Computed values

## SrCaPbTiO6 [I-4], (001) in-plane biaxial strain of -0.75%
r2SCAN results
theoretical smallest valence-to-conduction band gap at the same k-point: 2.304 eV